formula  space group  system  method  remark  result
Na3Nd2PaTe6  C2/m  -  r2SCAN+rVV10  -  total magnetization excluding 4f moments 1.77 μB per formula unit; magnetisation excluding the 4f contribution 0.053 T; percent spin polarization at the Fermi level excluding 4f moments 68
Tl2MnF5·H2O  Cmcm  -  r2SCAN+U+rVV10  -  averaged Tl self-IFC 39 N/m; averaged Mn self-IFC 404 N/m; averaged O self-IFC 542 N/m; averaged H self-IFC 265 N/m; averaged F self-IFC 97 N/m
MgZnO2  P3m1  -  hybrid DFT (HSE06)  -  high-frequency dielectric constant 3.46; real part of the refractive index 1.86; linear birefringence 0.036; sub-bandgap reflectance 0.090; electronic polarizability 4.60 Å³ per formula unit
K2Pb2O3  I213  -  DFT (r2SCAN)  -  wavenumber ν̃ of the most intense IR line 435 cm⁻¹; intensity of the strongest infrared line 2866 km/mol; total infrared absorption intensity 5129 km/mol; maximum polar LO phonon wavenumber 619 cm⁻¹
Ca2AgSi3  Fmmm  holes in the valence band  HSE06+SOC  -  Seebeck coefficient at 300 K and a carrier concentration of 1e+18 cm⁻³ -3 uV/K; Seebeck coefficient at 300 K and a carrier concentration of 1e+19 cm⁻³ -3 uV/K; Seebeck coefficient at 300 K and a carrier concentration of 1e+20 cm⁻³ -3 uV/K; Seebeck coefficient at 300 K and a carrier concentration of 1e+21 cm⁻³ -3 uV/K
alpha-SnS  Pnma  -  r2SCAN+rVV10 and r2SCAN  -  Froehlich coupling parameter of the electron polaron 0.459; Eb (electron polaron) 15 meV; electron effective mass including polaronic renormalisation 0.26 mₑ; αh 0.624; polaron binding energy Ep (holes) 21 meV; hole-polaron mass m_pol 0.48 mₑ
La(HCO2)3  R3m  -  DFT (r2SCAN)  signs depend on the cell's orientation  lattice-mediated part of the Pockels coefficient r22 -2.04 pm/V; lattice-mediated part of the Pockels coefficient r51 -1.92 pm/V; lattice-mediated part of the Pockels coefficient r33 1.02 pm/V; lattice-mediated part of the Pockels coefficient r13 -0.62 pm/V
PdGeSe3  C2/m  -  r2SCAN+rVV10  -  volume per atom 24.4 Å³ per atom
CaPdF6  R-3  evaluated at temperature T = 300 K  DFT (r2SCAN)  -  Λ_median of heat-carrying phonons 11 nm; median group speed of heat-conducting phonon modes 2.7 km/s; median phonon lifetime (heat-carrying modes) 5.0 ps
Li2MgGeO4  Pmn21  -  DFT (r2SCAN)  -  maximum phonon wavenumber 829 cm⁻¹; highest LO phonon frequency at Γ 829 cm⁻¹; phonon band centre 425 cm⁻¹; Debye temperature θD from the average phonon frequency 816 K; largest gap in the phonon spectrum 77 cm⁻¹; vibrational zero-point energy 79.1 meV atom⁻¹
Ag3TiF7  R3m  -  DFT (r2SCAN)  -  static dielectric constant 9.2
BaZrSi2O7  P21/c  evaluated at temperature T = 600 K  DFT (r2SCAN)  -  phonon thermal conductivity 1.9 W/mK; isotopically pure lattice thermal conductivity 1.9 W/mK; lattice thermal conductivity κL for 100 nm grains 1.6 W/mK; lattice thermal diffusivity αL 0.72 mm²/s; CV per unit volume 2.60 MJ/(m³ K); anharmonic linewidth/frequency (heat-capacity-weighted, %) 3.3